Calculated properties

MnCd2Al (Fm-3m)
functional: LDA
total magnetic moment per atom: 0.87 μB per atom